DFT results

At the HSE level, a Si dangling bond (backed by two N and one O) near the interface of Si2N2O on Si(001) (3.4 Å into the amorphous Si2N2O from interface 2, total charge 0, reaction: Si• + HF → Si-F + H) (remark: one path at one site in one model; the released atom ends up bonded, not free; an end point may not be fully relaxed; more than one step, with one saddle converged; not checked against measurements) shows a ΔETS vs. DB⁰ + HF(g) of 1.53 eV.